Calculated properties

adsorbate-free hexagonal La2O3(0001), surface O atom (bonded to O and 4 La; 2.2 Å below the adsorbate-free surface's top heavy atom) beside reacted F2 (split into 2 × F (on La)), θ = 0.83 nm⁻² | PBEsol ΔSCF on r²SCAN+rVV10 geometries (remark: its lab check passed, but had no case like this; the substrate's O line converged slowly; other products may be lower; a little less sure, as it converged slowly) | O 1s core-level shift with respect to the substrate line: 2.94 eV